Compound; Space group; Case; Functional; Remark; Result
MgCdHF3; Cmcm; +0.5% biaxial strain in the (001) plane; PET-OMat-S (machine-learned potential); -; "energy relative to the unstrained cell 0.204 meV/atom; mean in-plane stress, positive in tension 0.511 GPa"
ScAlSi2O7; C2; +0.75% biaxial strain in the (100) plane; GGA-PBE; -; "energy relative to the unstrained cell 0.791 meV/atom; mean in-plane stress, positive in tension 1.847 GPa"
Si3GeSn2; Imm2, No. 44; biaxially strained by +1% in the (001) plane; GGA-PBEsol; -; "energy relative to the unstrained cell 1.658 meV/atom; mean in-plane stress, positive in tension 1.096 GPa"
Ba2ZrTiO6; Pmm2, No. 25; -0.8% [100] uniaxial strain; GGA-PBEsol; -; "energy relative to the unstrained cell 0.818 meV/atom; uniaxial stress, positive in tension -2.185 GPa"
tungsten ditelluride; -; nanosheet, in-plane strain: -0.75%, biaxial; Stillinger-Weber (force field); -; "energy relative to the unstrained cell 1.359 meV/atom; mean in-plane stress, positive in tension -0.799 N/m"
cubic perovskite barium zirconate; -; biaxially strained by -3% in the (001) plane; PET-MAD-S 1.6+D3(BJ) (machine-learned potential); -; "energy relative to the unstrained cell 32.89 meV/atom; mean in-plane stress, positive in tension -12.71 GPa"
HfZrSnSe6; P3m1; -1% biaxial strain in the (0001) plane; PET-OMat-S+D3(BJ) (machine-learned potential); -; "energy relative to the unstrained cell 2.048 meV/atom; mean in-plane stress, positive in tension -1.357 GPa"
rutile SnO2; P42/mnm; +2% uniaxial strain along [100], other dimensions held; GGA-PBEsol; doubtful; energy relative to the unstrained cell 3.012 meV/atom
BaAlSiH; P3m1, No. 156; biaxially strained by +1% in the (10-10) plane; GGA-PBEsol; -; "energy relative to the unstrained cell 1.130 meV/atom; mean in-plane stress, positive in tension 1.028 GPa"
HfZr3O8; P-4m2, No. 115; biaxially strained by -1.5% in the (001) plane; PET-OMat-S (machine-learned potential); -; "energy relative to the unstrained cell 8.933 meV/atom; mean in-plane stress, positive in tension -8.453 GPa"
SnHgTeSe; -; nanosheet, -0.75% in-plane uniaxial strain perpendicular to the shortest lattice vector; PET-OMat-S (machine-learned potential); -; "energy relative to the unstrained cell 0.342 meV/atom; uniaxial stress, positive in tension -0.334 N/m"